Simulation summary

- low-density amorphous InGaZnO4 (5.53 g/cm³), O atom (bonded to 1 Ga and 2 Zn; to 1 Ga and 3 Zn without the defect; 2.57 Å from the defect) at an O vacancy (charge +2; the missing O was bonded to 2 In and 1 Ga; nearest metals In at 2.5 Å, Ga at 3.0 Å, In at 3.0 Å, Zn at 3.1 Å and In at 3.3 Å): LAK on r²SCAN geometries (remark: such values missed their lab check; a learned potential made the glass) ¹⁷O quadrupole coupling C_Q (eQV_zz/h) 4.79 MHz